bismuth diselenide (space group P63/mmc)
functional: PBE+D3(BJ)
volume: 27 Å³ per atom

RuSi2 (space group Fm-3m)
functional: r2SCAN meta-GGA
volume: 15 Å³ per atom

Mg4Ir10CoNiB4 (space group P4/m), -3.6% equibiaxial strain in (001)
functional: MACE-MPA-0 (machine-learned potential)
volume: 12 Å³ per atom

ZnInGaTe4 (space group C2), +3% equibiaxial strain in (001)
functional: PET-OMat-S (machine-learned potential)
volume: 35 Å³ per atom

HfSiC2 (space group P-4m2)
functional: DFT (PBEsol)
volume: 13 Å³ per atom

PZT 50/50 (space group P4mm)
functional: LAK
volume: 14 Å³ per atom

SnBi2Te4 (space group I-4m2)
functional: PET-OMAD-S (machine-learned potential)
volume: 34 Å³ per atom

HfV4C3 (space group P63/mmc), P = 5 GPa
functional: DFT (PBEsol)
volume: 11 Å³ per atom

SiGe3 (space group P3m1)
functional: Tersoff (force field)
volume: 22 Å³ per atom

LiMg7 (space group P-6m2)
functional: DFT (PBEsol)
volume: 22 Å³ per atom

VWO5 (space group I4mm)
functional: SCAN
volume: 16 Å³ per atom

TiSiGe (space group C2/m)
functional: DFT-LDA
volume: 14 Å³ per atom

Ti3TaSi8 (space group Cm)
functional: DFT (PBEsol)
volume: 14 Å³ per atom

Cr2WMoN4 (space group Cm), +1.2% equibiaxial strain in (100)
functional: DFT (PBE)
volume: 9 Å³ per atom

MoReSe4 (space group P-6m2)
functional: PBE+D3(BJ)
volume: 19 Å³ per atom

LaYTa2O8 (space group C2)
functional: SevenNet-0 (machine-learned potential)
volume: 13 Å³ per atom